First-principles data

Ni4Te3SO4 (space group I4mm) by r2SCAN (remark: doubtful: it includes the strain energy of another functional's geometry) => alloy formation enthalpy from the P4/nmm parent compounds NiTeO and NiSO -58.18 meV atom⁻¹